Q: What does SCAN give for ZrRb2Cl2Br4 (C2/m) (uniaxial strain ε = -1% along [010])?
A: The calculated bandgap is 3.24 eV.

Q: What does PET-MAD-S 1.6 (machine-learned potential) give for Ag2CuPSe4 (I-4)?
A: The G_H is 13.07 GPa, the VRH Young's modulus is 36.36 GPa, the single-crystal elastic constant C11 is 72.42 GPa, the single-crystal elastic constant C12 is 53.73 GPa, the single-crystal elastic constant C13 is 48.34 GPa and the single-crystal elastic constant C33 is 59.08 GPa.

Task: estimate the DFT-HSE06 result for CaO2 (Cmcm).
Answer: calculated bandgap 4.47 eV

Q: What does DFT-r2SCAN give for PbZrBa2O6 (Fm-3m)?
A: The atomic volume is 15.3 Å³ per atom.